Computed values

| crystal | space group | system | functional | remark | calculated lowest direct bandgap [eV] |
|---|---|---|---|---|---|
| LaAuZnAs2 | P3m1 | (11-20)-oriented surface, 4.3 Å thick | DFT-HSE06 | - | 1.734 |
| SnGe4Te5 | Cm | (010) surface, 4.2 Å film | rev-vdW-DF2 | - | 0.503 |
| H3CdSI3 | P1 | nanosheet, layer number N = 1 | HSE06+D3 | - | 3.888 |
| BaCaPb | P4/nmm | (101)-oriented surface, 4.4 Å thick | HISS | - | 0.548 |
| HgP2 | P4_32_12 | (100)-oriented surface, 7.9 Å thick | HSEsol | doubtful: the gap is so narrow that the bands may be crossed or inverted | 0.157 |
| Cs5AgBr4 | I4/mmm | - | DFT-HSE06 | - | 1.988 |
| CaFAt | P4/nmm | - | rVV10 | - | 2.919 |
| Y2Cu2O5 | C2/m | (010) surface, 7.8 Å film | DFT-HSE06 | - | 0.479 |
| Cd5S3SeTe | Imm2 | - | BEEF-vdW | - | 0.570 |
| NaAcTe2 | - | (11-20) surface slab, thickness ≈ 9 Å, indexed as {110} in the underlying cubic cell, Sb substituted for the outermost Ac | DFT-PBEsol | - | 1.223 |
| Na3AuO2 | P42/mnm | - | DFT-r2SCAN | - | 2.061 |
| In2AlAs2Sb | Cm | (010)-oriented surface, 10.8 Å thick | HSE12 | - | 1.849 |